Calculated properties

Crystal & Functional & Remark & Reaction energy at infinite separation of the adsorbed species [eV] \\
\hline
reaction TiBr4* + SiCl3* → TiBr3* + SiBrCl3* on Si-terminated TiSi(210) (axes b < c < a) & RPBE//rev-vdW-DF2 & this method puts whole depositions too far uphill & 0.72 \\